DFT results

Y4PdZn2Al (R-3m), (10-10) surface, 7.2 Å film by SOGGA => electronic density of states near the Fermi level (within about 0.2 eV) 0.934 states/eV per atom
MnFeAl2 (I-4m2), (100) surface, 5.4 Å film by HISS => electronic density of states near the Fermi level (within about 0.2 eV) 0.201 states/eV per atom, spin polarization P close to the Fermi level -7.15 %, largest atomic spin magnetic moment 4.146 μB
Ru2GeSn (P4/mmm), (110) surface, 4.4 Å film by DFT-PBEsol => electronic density of states near the Fermi level (within about 0.2 eV) 1.294 states/eV per atom
MgYbGa4(11-20) surface (P-6m2), slab thickness = 6.5 Å by HSE12s => electronic density of states near the Fermi level (within about 0.2 eV) 0.296 states/eV per atom
GdCuIn(10-10) surface (P-62m), slab thickness = 12.8 Å by DFT-PBEsol => electronic density of states near the Fermi level (within about 0.2 eV) 0.943 states/eV per atom, spin polarization P close to the Fermi level -29.54 %, largest atomic spin magnetic moment 7.050 μB
V4CrCo(110) surface (P4/mmm), slab thickness = 4.1 Å by DFT-HSE06 => electronic density of states near the Fermi level (within about 0.2 eV) 0.999 states/eV per atom
TaCu(100) surface (P4/nmm), slab thickness = 11.1 Å by HSE03 => electronic density of states near the Fermi level (within about 0.2 eV) 0.670 states/eV per atom
Pd7CuAs2(100) surface (I4/mmm), slab thickness = 4.0 Å by optB88-vdW (remark: doubtful) => electronic density of states near the Fermi level (within about 0.2 eV) 0.412 states/eV per atom